DFT results

ordered Ge0.75Si0.25 in R-3m, rhombohedral, neutral germanium antisite on the silicon site, calculated in a cell of 72 atoms by PBE0@PBE → computed width of the largest electronic gap close to EF 1.554 eV, computed gap between the highest occupied and lowest unoccupied levels 1.554 eV
Ti3InN4 in Pm-3m, cubic by DFT (PBE) → electronic density of states near the Fermi level (within about 0.4 eV) 0.462 states/eV per atom
Sc2F3Br3, substitutional tellurium on the bromine site in a sheet, on 1 of 12 sublattice sites by WC → computed width of the largest electronic gap close to EF 1.532 eV, computed gap between the highest occupied and lowest unoccupied levels 0.562 eV
Sc2InAl3N6 (10-10) in P31m, trigonal, 14.8 Å thick film by DFT (PBEsol) → computed smallest valence-to-conduction band gap at the same k-point 2.130 eV
ZrSiC2 (11-20) in P63mc, hexagonal, 5.0 Å thick film by DFT (PBEsol) → E_vac − E_VBM 3.8 eV
2H-lead iodide, substitutional gallium on the lead site, biaxial ε∥ = -0.75% on (0001), doping level 1/9 by HSE06@PBE → computed width of the largest electronic gap close to EF 1.452 eV, computed gap between the highest occupied and lowest unoccupied levels 0.562 eV, total spin moment per cell 1 Bohr magnetons, largest single-site spin moment (m_max) 0.235 Bohr magnetons; vs experiment: undoped PbI2 (2H, P-3m1): band gap = 2.55 eV (series limit of Wannier exciton lines, optical absorption)
dhcp aluminum (0001) in P63/mmc, hexagonal, 11.6 Å thick film by EAM (force field) → surface energy σ 0.9 J/m^2; vs experiment: Al (Fm-3m): mean surface energy = 1.14 J/m² (at 23-32% of melting temperature, possibly oxidized surface, void annealing)
S phase (MgCuAl2), substitutional gold on the copper site, dopant: Au, 12.5% by PW91 → electronic density of states near the Fermi level (within about 0.4 eV) 0.265 states/eV per atom
WRuP2 in Pmn21, (010) surface, 5.8 Å film by DFT (PBEsol) → work function Φ 4.7 eV
Al2Ga4P3As3 in Cm, monoclinic by DFT (PBE) → electron band mass 0.17 m0
ordered Cs0.25K0.75 in Fm-3m, cubic by SCAN → V/N 85 Å^3/atom
ZrO2 in P42/nmc, (100) surface, 5.4 Å film by MACE-MPA-0 (machine-learned potential) → surface energy σ 1.5 J/m^2; vs experiment: ZrO2 (tetragonal, P42/nmc): mean surface energy = 0.9 J/m² (nanostructure, surface enthalpy, nanocrystalline samples, area from XRD crystallite size, oxide melt solution calorimetry)